r2SCAN+rVV10 run on fluorinated monoclinic HfO₂(1̄11) surface at a F coverage of 18.3 nm⁻², top Hf atom (originally bonded to already come out onto the surface, 6.3 Å from its site, and has 6 F) carrying 2 CH3COO (the surface has 2 F fewer), in a rebuilt form of the surface, 1.31 nm² cell (remark: crowded by its periodic images; the surface has many rebuilt forms, and lower ones may exist; the surface is metastable, as it has a lower form) finished: q_Bader(Hf) = 2.84 e, sum of the Bader charges of the ligands = -1.27 e, outward displacement Δz of the hafnium atom = 0.05 angstrom, length of the shortest bond between Hf and a surface atom = 2.18 angstrom, number of remaining Hf–surface bonds = 2